Compound, System, Functional, Magnetization M [Bohr magnetons per atom]
CoCl2 (cobalt chloride), "free-standing 2D crystal, uniaxial ε = +1% along the shortest lattice translation", PBE, 1.00